formula; method; result
sample 2 of the Si/amorphous Ti₀.₆₂Si₀.₃₈ junction with Si replaced by Sn at site 11 of the film (neighbour shell of 6 Ti and 2 Si); r²SCAN (VASP, relaxed, spin orbit: False); "segregation energy E_seg from the bulk 0.449 eV; Φ_Bn shift -0.00971 eV; volume increase due to the dopant 9.48 Å^3"
Ga-for-Si substitution in layer 1 of a-Ti₀.₃₃(Si,Ge)0.67/Si₀.₅Ge₀.₅ interface sample 3 (site 1, NN: 1 Ge + 3 Si); HSE06 + SOC; "segregation energy E_seg from the bulk -0.439 eV; Φ_Bn shift 0.410 eV"
S_Ge substitutional defect with 3 Ti, 2 Ge and 1 Si nearest neighbors at site 3 in plane 1 of Si₀.₅Ge₀.₅/a-Ti₀.₅₀(Si,Ge)0.50 interface sample 2; r²SCAN (VASP, relaxed, force limit: 0.01); "segregation energy E_seg from the bulk -2.08 eV; Φ_Bn shift 0.103 eV; volume increase due to the dopant 4.40 Å^3"
B for Si in plane 1 (site 1, with 3 Ti and 3 Si as neighbours) at a contact of amorphous Ti0.50Si0.50 on Si, sample 7; PET-MAD (a learned potential, unrelaxed); segregation energy E_seg from the bulk -0.224 eV
In substituting for Si in plane 1 (site 1, 4 Si neighbors) at the a-Ti₀.₅₀Si₀.₅₀/Si interface, wide sample 4; PET-MAD (a learned potential, unrelaxed); segregation energy E_seg from the bulk -0.781 eV
substitutional antimony impurity at the amorphous-Ti₀.₅₀Si₀.₅₀-on-Si contact (sample 23, atomic plane 2, Si site 4, first shell of 2 Ti and 3 Si); r²SCAN (VASP, unrelaxed); "segregation energy E_seg from the bulk -1.77 eV; Φ_Bn shift -0.254 eV"